With MACE-MPA-0 (machine-learned potential), we obtain for HfZr2SnO8 [P-4m2] an average volume per atom of 11.7 Å^3/atom.

With GGA-PBEsol, we obtain for Mg3NF3 [Pm-3m] a heat of formation of -2.60 eV per atom.

With GGA-PBE, we obtain for a 2D form of TiReSe4 a density of states within about 0.2 eV of the Fermi energy of 0.400 states/eV per atom.

Calculations on Ca2HgSb [Fm-3m] (+1% biaxial strain in the (111) plane) with DFT-LDA yield an average volume per atom of 25.6 Å^3/atom.

Calculations on In2AlP2As [I-4m2] (on the lattice of In2GaP2As) with GGA-PBEsol yield a bulk modulus B of 69 GPa.

With HSE06@PBE, we obtain for Li2PdH4 [I4/mmm] a theoretical VBM–CBM gap of 2.31 eV.

Calculations on LiMnAsO4 [I-4] (-1.6% uniaxial strain along [001]) with GGA-PBE yield a maximum local spin moment of 4.425 Bohr magnetons, a ΔE vs. the undeformed cell of 0.296 meV per atom and an applied uniaxial stress (σ > 0 for tension) of -0.374 GPa.

Calculations on magnesite (MgCO3) [R-3c] (+3.6% uniaxial strain along [11-20]) with HSE06@PBE yield a theoretical smallest valence-to-conduction band gap at the same k-point of 7.602 eV.